gaseous Ta(NEt)Br3⁺, doublet, cation of: tribromo(ethylimido)tantalum | ωB97X-D3(BJ) | Ta–N interatomic distance: 1.855 Å | shortest centre–ligand Ta–Br bond distance: 2.361 Å | longest Ta–Br distance from the central atom to a ligand: 2.374 Å | smallest Br–Ta–Br valence angle: 109 degrees | maximum Br-Ta-Br angle: 114 degrees | narrowest Br–Ta–N angle: 106 degrees
gaseous Ta(NH2)2⁻, triplet, anion of: diamidotantalum | ωB97X-D3(BJ) | central atom–ligand distance d(Ta–N): 2.026 Å | nitrogen–tantalum–nitrogen angle: 151 degrees
gaseous Ta(NEt)Br3, name: tribromo(ethylimido)tantalum | ωB97X-D3(BJ) | Ta–N interatomic distance: 1.734 Å | central atom–ligand distance d(Ta–Br): 2.436 Å | bromine–tantalum–bromine angle: 112 degrees | angle Br-Ta-N: 107 degrees
gaseous Ta(NH2), name: amidotantalum | ωB97X-D3(BJ) | Ta–N interatomic distance: 1.938 Å
gas-phase ligand exchange Ta((CH3)3CN)(N(CH3)2)3 + AlH3 → TaH((CH3)3CN)(N(CH3)2)2 + AlH2(N(CH3)2) | ωB97X-D3(BJ) | d(Ta-N) for the reacting bond of reactant 1: 2.00 Å | Mayer bond order in reactant 1 of the Ta–N bond involved in the reaction: 1.06 | Hirshfeld charge q_Ta in reactant 1: 0.67 e | length of the reacting Al–H bond in the second reactant: 1.59 Å | Al–H Mayer bond order in the second reactant (reacting bond): 0.95 | Hirshfeld (stockholder) charge of aluminum in the second reactant: 0.49 e
gaseous Ta(NEtMe)3⁺, doublet, cation of: tris(ethylmethylamido)tantalum | ωB97X-D3(BJ) | central atom–ligand distance d(Ta–N): 1.929 Å | smallest N–Ta–N valence angle: 118 degrees | maximum N-Ta-N angle: 120 degrees
gaseous Ta(NtBu)H⁻, doublet, anion of: (tert-butylimido)hydridotantalum | ωB97X-D3(BJ) | Ta–N interatomic distance: 1.786 Å | central atom–ligand distance d(Ta–H): 1.887 Å | angle H-Ta-N: 126 degrees
ligand exchange between TaF₅ and SiH₃N(CH₃)₂ to give Ta(N(CH₃)₂)F₄ and SiH₃F in the gas phase | ωB97X-D3(BJ) | Ta-N bond length in the first product (bond formed by the reaction): 1.93 Å | first-product Mayer bond order for the newly created Ta–N bond: 1.24 | Hirshfeld atomic charge of tantalum in product 1: 0.91 e | new Si–F bond length in the second product: 1.61 Å | second-product Mayer bond order for the newly created Si–F bond: 1.06 | q(Si) (Hirshfeld, second product): 0.43 e
gaseous Ta(NtBu)H2⁺, singlet, cation of: (tert-butylimido)dihydridotantalum | ωB97X-D3(BJ) | Ta–N interatomic distance: 1.703 Å | central atom–ligand distance d(Ta–H): 1.741 Å | hydrogen–tantalum–hydrogen angle: 102 degrees | angle H-Ta-N: 96 degrees
gaseous Ta(NtBu)Br⁺, doublet, cation of: bromo(tert-butylimido)tantalum | ωB97X-D3(BJ) | Ta–N interatomic distance: 1.711 Å | Ta–Br interatomic distance: 2.361 Å | angle Br-Ta-N: 105 degrees
gaseous Ta(NEt)(OH)3 | PBE0-D3(BJ) | d(Ta-N), centre to ligand: 1.760 Å | d(Ta-O), centre to ligand: 1.909 Å | partial charge on the central Ta from IAO population analysis: 1.66 e | q_Bader(Ta), central atom: 2.77 e
product complex of the gas-phase silylation Ta((CH3)3CN)(N(CH3)2)3 + Si2H6 → Ta((CH3)3CN)(N(CH3)2)2(SiH3) + SiH3N(CH3)2, spin singlet | ωB97X-D3(BJ) | interatomic distance R(Ta-N) for the bond cleaved during the reaction: 2.40 Å | Mayer bond order of the Ta–N bond broken in the reaction: 0.30 | length of the Si-Si bond cleaved in the reaction: 3.62 Å | breaking Si–Si bond order from Mayer analysis: 0.03 | d(Ta–Si) for the bond formed by the reaction: 2.66 Å | MBO(Ta–Si) for the bond formed during the reaction: 0.96